Neutral phosphorus on the gallium site (P_Ga) (site 1 of 4) in Ga4In3P7 in R3m, #160 (supercell size: 42 atoms, reference: pure elements) was studied in HSE06 (remark: doubtful: it includes the strain energy of another functional's geometry), where its formation energy E_f equals 3.11 eV.
A neutral Sr vacancy in SrPd4Si in Pmma (24-atom cell) was studied in r²SCAN, where its average outward displacement of the defect's nearest neighbors equals -0.008 Å and its largest displacement of a host atom equals 0.148 Å.
Copper incorporated on the palladium sublattice (Cu_Pd) in Pd2HfMg in P6_3/mmc, #194 (substituted fraction x = 1/16) was studied in GGA-PBEsol, where its electronic DOS in a window of about ±0.4 eV centered on the Fermi energy equals 0.592 states/eV per atom.
Mg6GeO8 in Fm-3m, #225 was studied in SCAN+rVV10, where its formation energy from the elements equals -2.91 eV per atom.
Within r2SCAN+D3(BJ), a neutral sulfur vacancy (V_S) (site 4 of 6) in ZnCd5S6 in Pm, #6 (supercell size: 24 atoms, reference: pure elements) (remark: doubtful: it includes the strain energy of another functional's geometry) is found to have a formation energy E_f of 3.41 eV.
Neutral zinc on the tellurium site (Zn_Te) (site 1 of 2) in ZnBeTe2 in Pmc2_1, #26 (supercell size: 32 atoms, reference: pure elements) was studied in SCAN+rVV10 (remark: doubtful: it includes the strain energy of another functional's geometry), where its formation energy E_f equals 4.17 eV.
Within PBEsol+DMFT, a (100) slab of MnCs2F2Cl4 in I4/mmm, #139 (d_slab = 3.4 Å) is found to have a highest long-lived on-site d-electron moment in the paramagnetic (PM) phase of 3.146 μ_B and a maximum instantaneous local moment of a d shell of 3.337 μ_B.
Within GGA-PBEsol, Ir5Cr in Cmmm, #65 is found to have an electronic DOS in a window of about ±0.2 eV centered on the Fermi energy of 0.777 states/eV per atom, a spin polarisation near the Fermi level of 19.41 %, a Hill-averaged shear modulus GH of 237.6 GPa, a VRH-averaged elastic modulus E of 584.9 GPa, a largest on-site spin moment of 1.150 μ_B and a Poisson's ratio (Hill) of 0.231.
Within BEEF-vdW, a (010) slab of NbCuK2Se4 in Fddd, #70 (d_slab = 6.7 Å) is found to have an E_vac − E_VBM of 4.73 eV.
A (100) slab of AgNbHf in P4/nmm, #129 (d_slab = 6.8 Å) was studied in r²SCAN, where its electronic DOS in a window of about ±0.2 eV centered on the Fermi energy equals 1.020 states/eV per atom.
Within MACE-MPA-0 (machine-learned potential), neutral tellurium on the scandium site (Te_Sc) (site 2 of 3) in Sc5SbTe5 in P-1, #2 (supercell size: 33 atoms, reference: pure elements) is found to have a formation energy E_f of 2.81 eV.
NiMoTi4 in P4/mmm, #123 was studied in SOGGA, where its V/N equals 14.8 A^3/atom.
Within GGA-PBEsol, a (001) slab of CdRb2F4 in I4/mmm, #139 (d_slab = 6.9 Å) is found to have a surface energy of 0.20 J/m^2.
Ti3Se in Pm-3n, #223 was studied in PBEsol+DMFT, where its calculated E_gap equals 0.00 eV.
Within HISS, a (100) slab of SnAuAs in C2, #5 (d_slab = 13.3 Å) (remark: doubtful) is found to have a work function Φ of 5.14 eV.
A (001) slab of VTi2C2 in C2/m, #12 (d_slab = 5.5 Å) was studied in r²SCAN, where its work function Φ equals 2.95 eV.
A (10-10) slab of ZnPd2Y3 in P-3m1, #164 (d_slab = 4.3 Å) was studied in GGA-PBEsol, where its surface energy equals 1.24 J/m^2.
Within MVS, a (001) slab of Ni4YP2 in P4_2/mnm, #136 (d_slab = 5.3 Å) is found to have a work function Φ of 4.04 eV.
Within HSE06, a (100) slab of Ga2ZnPt2 in P4/mbm, #127 (d_slab = 13.9 Å) (remark: doubtful: it includes the strain energy of another functional's geometry) is found to have a surface energy of 1.62 J/m^2.
Within r²SCAN, neutral sodium on the barium site (Na_Ba) in HgBaNaSb in F-43m, #216 (32 atoms/cell) is found to have an average outward displacement of the defect's nearest neighbors of -0.228 Å and a largest displacement of a host atom of 0.357 Å.
Within r²SCAN, BiScO3 in P-1, #2 is found to have a strong-absorption onset (α = 10 μm⁻¹) of 3.383 eV, a spectral reflectance at 589 nm of 17.59 %, a refractive index n (λ = 589 nm) of 2.445, an imaginary refractive index (589 nm) of 0.000, a refractive index n (λ = 193 nm) of 2.342 and an imaginary refractive index (193 nm) of 1.586.
W8Ta4PS19Se4 in P1, #1 was studied in r2SCAN+D3(BJ), where its unit-cell parameter a equals 9.110 Å, its b-axis lattice constant equals 9.124 Å and its unit cell dimension c equals 10.19 Å.
SnCo2Hf4Sb in P-1, #2 was studied in HSEsol, where its electronic DOS in a window of about ±0.4 eV centered on the Fermi energy equals 0.484 states/eV per atom.
InAl3P3Sb in Pm was studied in HSE06, where its formation energy from the elements equals -0.46 eV per atom.
A (100) slab of YAsO in Imm2, #44 (d_slab = 7.8 Å) was studied in r²SCAN, where its average nearest-neighbour interatomic distance equals 2.306 Å, its vertical distance between the film's topmost and bottommost nuclei equals 6.439 Å and its shortest interatomic contact equals 2.148 Å.
Neutral interstitial hydrogen (H_i) in MoMg3O6 in R-3, #148 (supercell size: 40 atoms, reference: pure elements) was studied in GGA-PBEsol, where its formation energy E_f equals 0.23 eV.
Au4NiCoMg6 in I4/mmm, #139 was studied in r²SCAN, where its electronic DOS in a window of about ±0.4 eV centered on the Fermi energy equals 0.327 states/eV per atom, its spin polarisation near the Fermi level equals -4.81 % and its largest on-site spin moment equals 1.596 μ_B.
Lead incorporated on the tin sublattice (Pb_Sn) in Sn3In3Y10 in P-62m, #189 (substituted fraction x = 1/6) was studied in r²SCAN, where its unit-cell parameter a equals 8.970 Å, its unit cell dimension c equals 6.701 Å, its avg. dopant–NN distance (11 neighbors) equals 3.406 Å and its change in cell volume per atom equals 0.221 %.
Within r2SCAN+rVV10, Pb substituting for Co in Co3Si in P63/mmc (1 in 18) is found to have a ΔE_sub of 3.77 eV.
Aluminum incorporated on the arsenic sublattice (Al_As) in ordered TaAs0.4P0.6 in P-6m2, #187 (substituted fraction x = 1/6) was studied in MGGAC, where its electronic DOS in a window of about ±0.4 eV centered on the Fermi energy equals 0.288 states/eV per atom.
Barium incorporated on the potassium sublattice (Ba_K) in TaLa2KO6 in R3, #146 (substituted fraction x = 1/4) was studied in LDA (remark: doubtful: it includes the strain energy of another functional's geometry), where its ΔE_sub equals -0.74 eV.
Within HSE06, a (001) slab of silver metaborate in C2/c, #15 (d_slab = 3.8 Å) is found to have an EA of 2.89 eV.